DFT results

Formula; System; Theory; min. nonbonded d(H···F), H in adsorbate, F in surface [angstrom]; Largest change in C-H bond length on adsorption [angstrom]
CH4 on α-quartz SiO2(0001) with 9.7 F per nm²; molecularly adsorbed at 0.70 per nm²; r2SCAN+rVV10; 2.56; 0.001